{"formula": "CaZn₂", "sg": "Fd3̄m, no. 227", "xc": "DFT (r2SCAN)", "interband contribution to ε_2 at 3 eV": 3.8, "interband contribution to ε_2 at 5 eV": 6.5}
{"formula": "MgCuZn₃", "sg": "Cmcm, no. 63", "xc": "DFT (r2SCAN)", "interband contribution to ε_2 at 3 eV": 8.1, "interband contribution to ε_2 at 5 eV": 3.2}
{"formula": "Zr₃Pd₄P₄", "sg": "Pm, no. 6", "xc": "DFT (r2SCAN)", "interband contribution to ε_2 at 0.5 eV": 18, "interband contribution to ε_2 at 0.75 eV": 22, "interband contribution to ε_2 at 1 eV": 26, "interband contribution to ε_2 at 1.25 eV": 24, "interband contribution to ε_2 at 1.5 eV": 25, "interband contribution to ε_2 at 2 eV": 22}
{"formula": "Pd₅In", "sg": "P6̄2m, no. 189", "xc": "DFT (r2SCAN)", "interband contribution to ε_2 at 0.5 eV": 70, "interband contribution to ε_2 at 0.75 eV": 52, "interband contribution to ε_2 at 1 eV": 45, "interband contribution to ε_2 at 1.25 eV": 36, "interband contribution to ε_2 at 1.5 eV": 25, "interband contribution to ε_2 at 2 eV": 18}
{"formula": "NiPdSe", "sg": "Pnma, no. 62", "xc": "DFT (r2SCAN)", "interband contribution to ε_2 at 0.5 eV": 72, "interband contribution to ε_2 at 0.75 eV": 55, "interband contribution to ε_2 at 1 eV": 50, "interband contribution to ε_2 at 1.25 eV": 36, "interband contribution to ε_2 at 1.5 eV": 26, "interband contribution to ε_2 at 2 eV": 15}
{"formula": "Ca₂Au₃Ge", "sg": "Pmm2, no. 25", "xc": "DFT (r2SCAN)", "interband contribution to ε_2 at 3 eV": 7.2, "interband contribution to ε_2 at 5 eV": 5.5}
{"formula": "La₈Au₂In", "sg": "C2/m, no. 12", "xc": "DFT (r2SCAN)", "interband contribution to ε_2 at 0.5 eV": 93, "interband contribution to ε_2 at 0.75 eV": 60, "interband contribution to ε_2 at 1 eV": 50, "interband contribution to ε_2 at 1.25 eV": 42, "interband contribution to ε_2 at 1.5 eV": 33, "interband contribution to ε_2 at 2 eV": 22}
{"formula": "Ti₂PS", "sg": "R3m, no. 160", "xc": "DFT (r2SCAN)", "interband contribution to ε_2 at 0.5 eV": 67, "interband contribution to ε_2 at 0.75 eV": 43, "interband contribution to ε_2 at 1 eV": 26, "interband contribution to ε_2 at 1.25 eV": 23, "interband contribution to ε_2 at 1.5 eV": 22, "interband contribution to ε_2 at 2 eV": 13}
{"formula": "MnAuZn₂", "sg": "I4/mmm, no. 139", "xc": "DFT (r2SCAN)", "interband contribution to ε_2 at 0.5 eV": 32, "interband contribution to ε_2 at 0.75 eV": 14, "interband contribution to ε_2 at 1 eV": 11, "interband contribution to ε_2 at 1.25 eV": 9.6, "interband contribution to ε_2 at 1.5 eV": 11, "interband contribution to ε_2 at 2 eV": 12}
{"formula": "PdPt3In2Te6", "sg": "P-3m1", "xc": "r2SCAN+rVV10", "interband contribution to ε_2 at 0.5 eV": 56, "interband contribution to ε_2 at 0.75 eV": 46, "interband contribution to ε_2 at 1 eV": 29, "interband contribution to ε_2 at 1.25 eV": 25, "interband contribution to ε_2 at 1.5 eV": 27, "interband contribution to ε_2 at 2 eV": 24}
{"formula": "Cu₂AgZn₂Al₂", "sg": "C2/m, no. 12", "xc": "DFT (r2SCAN)", "interband contribution to ε_2 at 0.5 eV": 54, "interband contribution to ε_2 at 0.75 eV": 48, "interband contribution to ε_2 at 1 eV": 45, "interband contribution to ε_2 at 1.25 eV": 38, "interband contribution to ε_2 at 1.5 eV": 31, "interband contribution to ε_2 at 2 eV": 19}
{"formula": "Sr₂Pt₄Bi₃Sb", "sg": "P4̄m2, no. 115", "xc": "r2SCAN+rVV10", "interband contribution to ε_2 at 3 eV": 9.5, "interband contribution to ε_2 at 5 eV": 8.0}
{"formula": "Mg₈In₂Ga", "sg": "C2/m, no. 12", "xc": "DFT (r2SCAN)", "interband contribution to ε_2 at 0.5 eV": 128, "interband contribution to ε_2 at 0.75 eV": 87, "interband contribution to ε_2 at 1 eV": 65, "interband contribution to ε_2 at 1.25 eV": 49, "interband contribution to ε_2 at 1.5 eV": 35, "interband contribution to ε_2 at 2 eV": 16}
{"formula": "Ta4MoCr", "sg": "P4/mmm", "xc": "DFT (r2SCAN)", "interband contribution to ε_2 at 3 eV": 22, "interband contribution to ε_2 at 5 eV": 14}
{"formula": "orthorhombic Cr₃C₂", "xc": "DFT (r2SCAN)", "interband contribution to ε_2 at 0.5 eV": 43, "interband contribution to ε_2 at 0.75 eV": 43, "interband contribution to ε_2 at 1 eV": 38, "interband contribution to ε_2 at 1.25 eV": 39, "interband contribution to ε_2 at 1.5 eV": 34, "interband contribution to ε_2 at 2 eV": 30}
{"formula": "SrCd2Ge2", "sg": "I4/mmm", "xc": "DFT (r2SCAN)", "interband contribution to ε_2 at 3 eV": 16, "interband contribution to ε_2 at 5 eV": 6.1}